| compound | space group | method | mean Be-site bond distance (CN = 4) [Å] |
|---|---|---|---|
| Be3Cd4SeTe6 | Cm | PBEsol | 2.462 |